First-principles data

OFR2 predicts that Pb5Sn2Te7 [Immm] (Immm configuration, 29% heteroatomic pairs) (remark: doubtful: it includes the strain energy of another functional's geometry) has an energy per atom referenced to the Immm-ordered phase with 48% unlike pairs of -0.293 meV/atom.